Computed values

When Pd on C's site in 3C-SiC in F-43m (charge +2) is calculated with r2SCAN meta-GGA, the distance from Pd to Si (the 4 nearest Si) is 2.23 Å and the stretching force constant between Pd and Si (the 4 nearest Si) is 13.5 eV/Å².